Calculated properties

| formula | case | theory | remark | NQCC C_Q for ¹⁷O [MHz] | asymmetry parameter η of the electric field gradient tensor |
|---|---|---|---|---|---|
| a-InGaZnO4 | O atom (bonded to 2 In, 1 Ga and 1 Zn; 3.45 Å from the defect) at an O vacancy (charge +2; the missing O was bonded to 2 In and 1 Zn; nearest metals In at 2.0 Å, In at 2.1 Å, Zn at 2.8 Å, Zn at 3.5 Å and Ga at 3.6 Å) | r2SCAN | such values missed their lab check; a learned potential made the glass; includes a lasting rearrangement of the glass | 3.01 | 0.48 |